DFT results

amorphous In-Ga-Zn-O (In:Ga:Zn = 1:4:1), H atom (neighbours Ga at 1.70 Å (which has 4 O), Ga at 1.75 Å (4 O); nearest O at 2.42 and 2.43 Å) at interstitial H (charge -1; as H on metal; nearest metals Ga at 1.7 Å, Ga at 1.8 Å, Ga at 2.7 Å, Ga at 2.9 Å and Zn at 3.2 Å) / r²SCAN (remark: such values missed their lab check, which had only other elements; a learned potential made the glass; usually not the lowest form at this charge) / ²H NMR quadrupolar coupling parameter C_Q 0.085 MHz / η (EFG) 0.10
single Au adatom on a 3% biaxially stretched Au(111) surface / RPBE (remark: not checked against measurements) / adatom migration barrier for hopping in the most favorable direction 0.147 eV
initially adsorbate-free Ru(0001) slab with O added at an areal density of 7.9 nm⁻², recoil ejection of Ru from the surface, kick along the outward normal to the Ru atom, which has 9 Ru-Ru and 2 Ru-O bonds to the surface and lies 1.16 Å below the highest atom, 0.76 nm² cell at 0 K, one trajectory after a recoil of 11.2 eV / r²SCAN molecular dynamics / mag. moment on the Ru (atomic spheres, 13.16 fs) 0.00 μ_B / mag. moment on the Ru (atomic spheres, 24.64 fs) 2.10 μ_B / mag. moment on the Ru (atomic spheres, 39.64 fs) 2.87 μ_B / mag. moment on the Ru (atomic spheres, 53.09 fs) 2.96 μ_B / mag. moment on the Ru (atomic spheres, 70.82 fs) 2.93 μ_B / mag. moment on the Ru (atomic spheres, 91.82 fs) 2.83 μ_B
SiO₂(101) surface (α-cristobalite) bearing 4.9 OH/nm² as single silanols, reaction O-BMe2* + O3 → O-BMe(OOOMe)* (oxidant's insertion; following O-H* + BMe3 → O-BMe2* + CH4; the grafted B is bonded to one O of the surface), 1.63 nm² cell / r²SCAN+rVV10 (remark: other bonds change too) / QTAIM (Bader) charge of the reacting B atom at the transition state 2.17 e / QTAIM (Bader) charge of the reacting C atom at the transition state -0.61 e